Simulation summary

AgKF3 [Pnma], (100)-oriented surface, 12.3 Å thick film by r²SCAN+SOC (remark: doubtful: it includes the strain energy of another functional's geometry) -> E_surf 0.31 J/m2
MoW3Pt4 [Fmm2] by r2SCAN -> average distance between W and its 12 nearest neighbours 2.786 Å
RuZr [Cmcm] by HSE06 -> density of states within about 0.4 eV of the Fermi energy 0.420 states/eV per atom
OsLaRb2O6 [Fm-3m], Sc at the La position, sublattice concentration 1/4 by PBEsol -> substitution energy E_sub 0.94 eV
ordered W0.5Mo0.5S0.5Se1.5 [Pmm2], P at the S position, sublattice concentration 1/8 by rVV10 -> theoretical largest energy gap near the Fermi level 0.684 eV, theoretical gap between the highest occupied and lowest unoccupied levels 0.000 eV
Pd2S3 [Pmmn], neutral Pd monovacancy, 30-atom supercell by r²SCAN+rVV10+SOC -> theoretical largest energy gap near the Fermi level 0.459 eV, theoretical gap between the highest occupied and lowest unoccupied levels 0.000 eV
Mo3Ti5C2N2 [C2], neutral N monovacancy, 36-atom supercell by r2SCAN -> average outward displacement of the defect's nearest neighbors 0.011 Å, largest host-atom relaxation distance 0.126 Å
Co2RhLa6 [P-31m], (11-20)-oriented surface, 13.9 Å thick film by r²SCAN+rVV10 -> work function φ 2.67 eV